Calculated properties

| crystal | space group | functional | density [g/cm³] |
|---|---|---|---|
| AgCoF3 | Cmmm | r2SCAN+U | 6.05 |